DFT results

| crystal | theory | remark | electron barrier [eV] | hole barrier [eV] |
|---|---|---|---|---|
| P-3m1 PdTe2(0001)/P63/mmc MoTe2(0001) | r²SCAN+rVV10 with HSE06 band edges | this method failed a lab check: a barrier's change between two metals on one substrate | 0.613 | 0.596 |
| R-3m HgIn(10-14)/Pmc21 AlGaN2(010) [wurtzite (10-10)] | r²SCAN+rVV10 with HSE06 band edges | this method failed a lab check: a barrier's change between two metals on one substrate | 2.08 | 2.31 |